First-principles data

According to hybrid DFT (HSE06), interstitial O near the a-ZrO₂/a-Al₂O₃ interface (5.1 Å from interface 2 in a-Al₂O₃, bonded to 2 O for q = +2 and to 3 Al for q = -2) (remark: one site in one model; its depth differs with its charge; this method missed its lab check) has an isotropic O-17 hyperfine coupling of the atom with the most spin (charge state +1) of -45.6 MHz.
According to hybrid DFT (HSE06), substitutional Mg on an Ga site near the amorphous Al₂O₃/amorphous InGa₃Zn₂O₈ interface (d = 0.3 Å from interface 1 into a-InGa₃Zn₂O₈, local coordination 4 × O) (remark: one site in one model; this method missed its lab check) has an isotropic O-17 hyperfine coupling of the atom with the most spin (charge state 0) of -49.0 MHz.